YScO4 [#8], biaxially strained by +1% in the (001) plane, cell otherwise fixed by DD-r²SCANH -> calculated band gap 6.14 eV
Ir4ZnGa3 [#166] by HSE03 -> calculated band gap 0.00 eV
yttrium digermanate [#96] by HSE06 -> calculated band gap 5.84 eV
cinnabar (HgS) [P3221] by HSE06+D3 (remark: doubtful: two programs disagree under rev-vdW-DF2) -> calculated band gap 2.57 eV; vs observed: band gap 2.1 eV (red HgS)